DFT results

At the r2SCAN meta-GGA level, a N_i center in ScNbNi6 (P63/mmc) shows a binding energy of a single interstitial N atom of -0.36 eV, a ΔV on adding one N atom of 9.5 Å³ and a change in total magnetic moment of the cell on adding one N atom of 0.00 μ_B.

At the G0W0 from r2SCAN (with r2SCAN's spin-orbit coupling added) level, Pb2WO5 (C2/m) shows a calculated direct QP gap (G₀W₀+SOC) of 4.75 eV and a smallest vertical gap minus band gap by single-shot GW including spin-orbit effects of 0.32 eV.

According to r2SCAN meta-GGA, LaRu2Al2B (P4/mmm) has a bulk elastic modulus of 139 GPa.

At the r2SCAN meta-GGA level, scandium monoxide (211) (Fm-3m) shows a surface energy of 1.2 J/m².